PBEsol+D3(BJ) gives InGa₃P₃As [Pm] a me* of 0.09 m_e.
WC gives the InGaSb₂(110) surface [I4̄2d] (11.2 Å film) an electron affinity of 3.88 eV.
PBEsol+DMFT gives a neutral manganese vacancy defect in NaMnCl₃ [R3̄] (30-atom cell) a highest long-lived on-site d-electron moment in the paramagnetic (PM) phase of 4.877 Bohr magnetons and a largest instantaneous d-electron local moment of 4.889 Bohr magnetons.
r²SCAN gives lutetium at the yttrium position in YRhAu₂ [P4/mmm] (1 in 8) a ΔE_sub of -0.13 eV.